Calculated properties

Formula, Space group, System, Method, Remark, Result
LuN2, Fm-3m, -, PBEsol, -, average DOS within approximately ±0.2 eV of the Fermi level 1.211 states/eV per atom; Fermi velocity averaged over the Fermi surface 3.637 10⁵ m/s; direction-averaged Drude plasma frequency 7.119 eV; ρ × λ (directional average) 4.896 10⁻¹⁶ Ω m²
Ba2ZrRuO6, P4/mmm, cell parameters taken from Sr2ZrRuO6, r2SCAN, -, nearest-neighbor distance averaged over all atoms 2.167 angstrom; Ba-site bond length averaged over the 12 nearest neighbours 2.865 angstrom
berthierite (FeSb2S4), Pnma, "+2.4% biaxial strain in the (001) plane, other dimensions held", PBEsol, -, strain energy 10.53 meV/atom; average in-plane stress (σ_xx + σ_yy)/2 (tensile > 0) 3.575 GPa
Sr2ZrPbO6, P4mm, -, SevenNet-0 (machine-learned potential), -, mean atomic volume 15 Å3/atom
ZrTe2, -, "2D slab, both in-plane lattice constants changed by +3%", PET-OMAD-S (machine-learned potential), -, "strain energy 10.58 meV/atom; average in-plane stress σ_2D (+ tensile, − compressive) 1.237 N/m"
InAlAs2, F-43m, on the lattice of InAlP2, PBE, -, direction-averaged hole mass m_h (harmonic mean) 0.216 mₑ
B2 HfCo, Pm-3m, -, PBE, -, arithmetic mean of the Voigt and Reuss shear moduli 61.64 GPa; elastic stiffness coefficient c11 235.4 GPa; elastic stiffness coefficient c12 104.8 GPa; elastic stiffness coefficient c44 59.31 GPa; max. atomic spin moment m_s 0.923 μ_B; Voigt-Reuss-Hill Poisson ratio ν_VRH 0.318
KBiZr2O6, P4/mmm, -, CHGNet 0.3.0 (machine-learned potential), -, elastic stiffness coefficient c44 46.31 GPa; Voigt-Reuss-Hill Poisson ratio ν_VRH 0.338; polycrystalline P-wave velocity 6.132 km s⁻¹; shear sound speed (polycrystalline) 3.030 km s⁻¹; elastic Debye temperature θ_D 415.2 K
HfZrTe2Se2, -, "sheet, +0.8% biaxial strain in its plane", HSE06, -, VBM depth below vacuum 5.1 eV
Sr2HfFeO6, Fm-3m, -, r2SCAN, doubtful, average DOS within approximately ±0.2 eV of the Fermi level 0.401 states/eV per atom; spin polarisation in the vicinity of the Fermi level -100 %
MnSe, P6_3/mmc, "+1.5% (10-10) biaxial strain, out-of-plane dimension fixed", PBEsol, -, softest optical mode frequency at q = 0 (negative if unstable) 85.25 cm⁻¹
GaB7N4Sb4, Pmm2, -, rev-vdW-DF2, -, heat of formation 0.2 eV per atom
Sc6GaN7, R-3m, -, PET-OMAD-S+D3(BJ) (machine-learned potential), -, heat of formation -2.0 eV per atom
CaSnZr2O6, Pmm2, -, PBE, -, heat of formation -2.8 eV per atom
YScAl2O6, I-42m, -, PBEsol0, -, computed E_gap 5.4 eV
RbPbI2Br, Pmmm, -, GW (G₀W₀@PBEsol), -, computed E_gap 2.9 eV